Computed values

Formula & System & Theory & Remark & Log10 of the rate constant of the reaction from the adsorbed state in s⁻¹ (250 °C) \\
\hline
bare Mo(110) slab & reaction Mo(CO)6 → Mo(CO)5* + CO* at a full inhibitor layer of butylphosphonic acid (bound by BuPO3H2 → PC4H10O3* + ½ H2; 5.9 per nm²), less one molecule per cell,, 1.54 nm² cell, gas at 10 Pa & transition-state theory on rev-vdW-DF2//r2SCAN+rVV10 & not checked against measurements; from a constrained structure, not a true saddle; the reference layer relaxed to a lower form; with estimated vibrations & -60.8 \\